| formula | system | method | remark | stable charge state across the a-InGaZnO4 band gap [e] |
|---|---|---|---|---|
| an O vacancy near the interface of amorphous HfO2 on amorphous InGaZnO4 | 6.3 Å into the amorphous InGaZnO4 from interface 1, at a site bonded to 2 Ga + 1 In | DFT-r2SCAN | one site in one model; shallow levels aren't counted; a nearby site is lower; a lower state of another sort isn't counted; a lower structure may be missing | 2 |
| complex of one oxygen vacancy and 2 fluorine atoms near the a-SiO2/a-InGaZnO4 interface | 0.7 Å deep in a-InGaZnO4, measured from interface 2 | HISS | one site in one model; shallow levels aren't counted | 0.00 |
| substitutional hafnium (Hf_Ga) with additional hydrogen near the a-Al2O3/a-InGaZnO4 heterointerface | 3.8 Å deep in a-InGaZnO4, measured from interface 1 | DFT-HSE06 | one site in one model; shallow levels aren't counted; includes a wider rearrangement of the stack | 2 |